First-principles data

formula; symmetry; functional; lattice constant a [Å]; lattice constant b [Å]; lattice constant c [Å]; density [g/cm³]; mean distance to the nearest neighbour [Å]; β of the conventional cell [°]
Fe₅Co₃; C2/m; PBEsol; 4.856; 7.910; 4.630; 8.642; 2.414; 99.80